With rev-vdW-DF2, we obtain for the reaction SiH3SiHSiH3* → SiH3SiH* + SiH3* on Si-terminated TiSi(210) (axes b < c < a) a dTS(Si–Si) of the breaking bond of 3.10 Å, an imaginary frequency of the transition state (magnitude, rigid slab) of 39 cm⁻¹, a net Bader charge on the adsorbate in the activated complex of -1.16 e and a ZPE(TS) − ZPE(reactant state) of -0.04 eV.